First-principles data

At the DFT (PBEsol) level, SrHfV2O8 (space group C2/m) (+1.5% axial strain along [001] at fixed cross-section) (remark: without LO-TO splitting) shows a top optical phonon of 958 cm-1.

According to r2SCAN meta-GGA, Si5CGe4 (space group I-4m2) (+2.4% shear strain between [110] and [001]) has a mean distance to the nearest neighbour of 2.268 Å, a shortest distance from Si to its first shell of neighbours of 2.091 Å and a longest distance from Si to its first shell of neighbours of 2.365 Å.

At the r2SCAN meta-GGA level, Pb4CGe3 (space group P3m1) shows a density of states within about 0.2 eV of the Fermi level of 0.265 states/eV per atom.

According to r2SCAN meta-GGA, K2CaIBr3 (space group Cm) (+1% uniaxial deformation along [010]) has a lowest optical phonon at the zone centre (negative if imaginary) of 41.79 cm⁻¹, a mean electronic relative permittivity of 2.882 and a long-wavelength refractive index (mean over directions) of 1.698.

According to WC, KAgCdSeS (space group P-1) (remark: doubtful: it relaxed to a cell whose proportions differ from the given one's by over 8%) has an energy of formation of -0.68 eV/atom.

At the r2SCAN meta-GGA level, MnCuGa (space group P6_3/mmc) (+0.8% equibiaxial strain in (11-20)) shows a strain normal to the (11-20) plane of -0.461 %.

At the DFT (PBEsol) level, delafossite CuInO2 (space group R-3m) (-1.5% uniaxial strain along [11-20]) shows an energy relative to the unstrained cell of 1.280 meV/atom and a uniaxial stress, positive in tension of -2.014 GPa.

At the r2SCAN meta-GGA level, Ba3In2O6 (space group I4/mmm) ((110) plane strained biaxially by +2%, remaining dimensions unchanged) shows an energy relative to the unstrained cell of 9.746 meV/atom and a mean in-plane stress, positive in tension of 4.282 GPa.